{"compound": "inward diffusion of O at the stepped Rh(211) surface", "system": "1.4 O atoms/nm², from its most stable site up to 2.15 Å deep to that 2.15 to 4.3 Å deep", "method": "RPBE on rescaled rev-vdW-DF2 geometries", "remark": "not checked against measurements; not the effective barrier, as the route passes a lower minimum that would trap the atom", "transition-state energy relative to the initial state, excluding zero-point energy [eV]": 2.06}
{"compound": "scission of CH3NCH* into CH3N* and CH* on Al-terminated ZrAl3 (110) in the D0₂₃ (ZrAl3-type) structure", "method": "RPBE//rev-vdW-DF2", "intrinsic activation energy of the surface step, from the adsorbed reactant [eV]": 1.26}